Simulation summary

ZnRh$_2$Mg$_2$(100) slab (P4/mbm), 12.9 Å film | DFT-HSE06 (remark: doubtful: it includes the strain energy of another functional's geometry) | surface energy: 1.7 J/m²
Au$_5$Pd$_6$Fe (Cmmm) | EAM (force field) (remark: without LO-TO splitting) | highest-frequency Γ mode without LO–TO splitting: 190 1/cm
Al$_4$In$_4$N$_2$As$_5$P (Cm) | PET-MAD-S 1.6 (machine-learned potential) | longitudinal sound speed in the polycrystalline material: 4.989 km s⁻¹ | transverse elastic wave velocity in the polycrystal: 2.680 km s⁻¹ | Debye temperature (elastic): 320.3 K
FeRu$_5$Sc$_6$ (Immm), neutral antisite scandium on the ruthenium sublattice (site 2 of 3), 24-atom cell, from the pure elements | DFT-PBEsol | defect formation energy: 0.8 eV
NbHf$_3$CN$_2$ (I4mm) | DFT-PBEsol | atomic volume: 13 Å³/atom
Pb$_7$Se$_3$Te$_4$ (Cm), neutral antisite tellurium on the lead sublattice (site 7 of 7), 42-atom cell | DFT-r2SCAN | net spin magnetization integrated over the cell: 2 Bohr magnetons | largest local magnetic moment (spin contribution): 0.712 Bohr magnetons
Al$_3$Fe$_4$, (001)-cut slab, about 10 Å thick ({100} on the underlying cubic axes), with In for the outermost Al | HISS | magnetization M: 1.6 Bohr magnetons per atom
AlGaBN$_3$ (P2$_1$), zinc dopant on a boron site, 1 in 6 | DFT-r2SCAN | a-axis length: 5.158 Å | b-axis lattice constant: 4.846 Å | c-axis length: 5.172 Å | mean dopant-site bond length (CN = 4): 1.926 Å | ΔV$_{atom}$/V$_{atom}$: 4.063 %
Pt$_3$Mg$_4$ (R$\bar{3}$m), nickel dopant on a platinum site (14-fold site), 1 in 12 | DFT-r2SCAN | DOS within ~0.4 eV of E$_F$: 0.323 states/eV per atom
Mo$_8$W$_2$Ta(110) slab (C2/m), 8.3 Å film | r²SCAN+SOC (remark: doubtful: it includes the strain energy of another functional's geometry) | surface energy: 3.4 J/m²
Sc$_2$Ge$_2$Se$_5$ (Cm), neutral vacant selenium site (site 1 of 5), 36-atom cell | DFT-HSE06 | computed gap between the highest occupied and lowest unoccupied levels: 0.606 eV
Zn$_4$CuAu$_2$ (R$\bar{3}$m) | DFT-PBEsol | compression modulus: 118 GPa
HgAg$_2$GeSe$_2$Te$_2$(110) slab (Fmm2), 9.2 Å film | r²SCAN+rVV10 | EA: 4.3 eV
Sb$_2$TeSe$_2$ (C2/m) | PBEsol+D3 | formation energy per atom: -0.2 eV atom⁻¹
RhCo$_5$Mn$_2$Ti$_8$ (I4/mmm) | PET-OMat-S (machine-learned potential) | G$_H$: 62.51 GPa | polycrystalline Young's modulus (Hill): 166.5 GPa | highest Γ-point phonon frequency of the simulation cell: 342.2 1/cm | excess enthalpy over a mechanical mixture of P4/mmm Ti$_4$MnRh$_3$ and P4/mmm Ti$_4$MnCo$_3$: 7.525 meV per atom | Poisson's ratio ν$_H$ in the Hill approximation: 0.332 | longitudinal sound speed in the polycrystalline material: 6.003 km s⁻¹
Ru$_2$Sc$_3$Mg(110) slab (P4/mmm), 9.1 Å film | WC (remark: doubtful: it includes the strain energy of another functional's geometry) | surface energy: 1.7 J/m²
SnSi$_4$Ge$_4$C (Cm) | mBEEF (remark: doubtful: it includes the strain energy of another functional's geometry) | formation energy per atom: 0.2 eV atom⁻¹
TiNi2Si6 (P-3m1), neutral Ni vacancy, 36-atom cell, from the pure elements | DFT-HSE06 (remark: doubtful: it includes the strain energy of another functional's geometry) | defect formation energy: 2.4 eV
Ni$_2$PtFeMn$_2$ (P4mm) | PET-OMat-S (machine-learned potential) | compression modulus: 175 GPa
barium cobaltite(010) slab (Cmcm), 9.6 Å film | DFT-r2SCAN | surface energy: 0.7 J/m²
ZnCd$_2$Te$_3$(010) slab (Cc), 6.7 Å film | r²SCAN+D3(BJ)-ATM | computed direct band gap: 1.985 eV
MnPtNi2N (P4/mmm), Cd substituting for Mn, 1 in 8 | DFT-r2SCAN | energy of substitution: 1.9 eV
Ca2Cr3O8 (C2/m), (110) surface, 5.1 Å film | PBEsol+DMFT | largest long-lived d-shell local moment in the paramagnetic state: 2.860 Bohr magnetons | max. instantaneous d moment: 3.023 Bohr magnetons
NiPt$_5$As (Pmmm) | HISS (remark: doubtful: the run may have ended in a false, metastable or unconverged electronic or spin state) | DOS within ~0.4 eV of E$_F$: 0.325 states/eV per atom | largest local magnetic moment (spin contribution): 1.657 Bohr magnetons